Calculated properties

zinc phosphorus trisulfide (C2/m, monoclinic) was studied in DFT (r2SCAN), where its E_f equals -0.52 eV atom⁻¹.